Formula	Symmetry	System	Theory	Remark	Result
monoclinic GeSiN<sub>2</sub>O(010)	Cc	d<sub>slab</sub> = 5.6 Å	r²SCAN	-	ionization potential (IP) 6.58 eV
Ti2NbRh3	P4/mmm	neutral Nb vacancy, 24-atom cell, from the pure elements	optB86b-vdW	doubtful: it includes the strain energy of another functional's geometry	defect formation enthalpy ΔH<sub>f</sub> 2.33 eV
PrRuSi2	P21/m	(010) surface, 4.1 Å film	GGA-PBEsol	-	magnetic moment 0.56 μB per atom
orthorhombic Ni<sub>2</sub>RhNb(001)	Pmmn	d<sub>slab</sub> = 9.2 Å	SOGGA	doubtful: it includes the strain energy of another functional's geometry	specific surface energy 2.99 J/m²
wolframite-type InVO4	P2/c	W substituting for V, 1 in 4	HSE	doubtful: it includes the strain energy of another functional's geometry	substitutional energy 0.39 eV
Cs2AgAuCl2Br4	I4/mmm	(100) surface, 11.3 Å film	HSEsol	-	ionization potential (IP) 6.92 eV
tetragonal Ru<sub>3</sub>Nb<sub>5</sub>	P4/mmm	-	HSE	-	DOS within ~0.4 eV of E<sub>F</sub> 0.816 states/eV per atom
tetragonal Sn<sub>3</sub>Sc<sub>4</sub>Y<sub>2</sub>O<sub>2</sub>(101)	I4/mmm	d<sub>slab</sub> = 12.8 Å	r²SCAN	-	WF 2.93 eV
tetragonal HgNa<sub>2</sub>Se<sub>2</sub>	I4/mmm	-	HSE	-	calculated minimum vertical band gap 2.307 eV
tetragonal Pd<sub>2</sub>SrAs<sub>4</sub>	I4/mmm	-	r2SCAN+SOC	-	formation energy from the elements -0.50 eV atom⁻¹
CuPt<sub>2</sub>	-	(0001)-cut slab, thickness ≈ 13 Å, Ni substituted for the outermost Pt	DFT-LDA	-	DOS within ~0.2 eV of E<sub>F</sub> 1.476 states/eV per atom; spin polarization near E<sub>F</sub> -61.34 %; maximum local spin moment 0.614 μB
orthorhombic AlAuCaSr	Amm2	Ca<sub>i</sub><sup>×</sup>, 24-atom cell, μ<sub>i</sub> = μ<sub>i</sub>(pure element)	GGA-PBEsol	doubtful	defect formation enthalpy ΔH<sub>f</sub> 1.50 eV
tetragonal Nb<sub>4</sub>N<sub>3</sub>	-	W<sub>Nb</sub> (5-fold site), 1 out of 20	r²SCAN	-	DOS within ~0.4 eV of E<sub>F</sub> 0.368 states/eV per atom
rhombohedral InCu<sub>2</sub>IrSc<sub>4</sub>	R-3m	-	GGA-PBEsol	-	elastic tensor component C<sub>33</sub> 197.9 GPa; elastic tensor component C<sub>44</sub> 38.71 GPa; Poisson's ratio (Hill) 0.320; longitudinal wave speed c<sub>L</sub> in a polycrystal 4.772 km s⁻¹; isotropic aggregate V<sub>S</sub> 2.453 km s⁻¹; θ<sub>D</sub> from elastic constants 313.4 K
tetragonal AlMnV<sub>4</sub>	P4/mmm	-	r2SCAN+rVV10	-	calculated band gap E<sub>g</sub> 0.00 eV
cubic Cu<sub>3</sub>Si(111)	Pm-3m	d<sub>slab</sub> = 4.2 Å	r²SCAN	-	average nearest-neighbor distance 2.509 Å; film thickness measured between the outermost atomic centers 2.120 Å; minimum distance between any two atoms 2.509 Å